tetragonal HfMgZn2 in P4/mmm / r2SCAN meta-GGA / interband part of Im ε(ω) at a photon energy of 0.5 eV: 55 / interband part of Im ε(ω) at a photon energy of 0.75 eV: 48 / interband part of Im ε(ω) at a photon energy of 1 eV: 39 / interband part of Im ε(ω) at a photon energy of 1.25 eV: 23 / interband part of Im ε(ω) at a photon energy of 1.5 eV: 14 / interband part of Im ε(ω) at a photon energy of 2 eV: 15
orthorhombic CsCu3Er2Se5 in Cmcm / HSE06 hybrid DFT (remark: 4f levels left out) / theoretical energy band gap: 2.13 eV
orthorhombic Al6Tc in Cmcm / r2SCAN meta-GGA / 4d-projected local density of states at the Fermi level per eV per technetium atom: 0.38 / 3p-projected local density of states at the Fermi level per eV per aluminum atom: 0.13
orthorhombic Au2BaSe4Sn in I222 / r²SCAN+rVV10 / mean atoms-in-molecules (AIM) basin volume for Ba: 29.0 Å3 / mean atoms-in-molecules (AIM) basin volume for Au: 27.4 Å3 / mean atoms-in-molecules (AIM) basin volume for Sn: 20.1 Å3 / mean atoms-in-molecules (AIM) basin volume for Se: 31.5 Å3